Within HSE06, Zr substituting for Ti in L12 Pt₃Ti (25% Zr) is found to have a density of states within about 0.4 eV of the Fermi level of 0.273 states/eV per atom.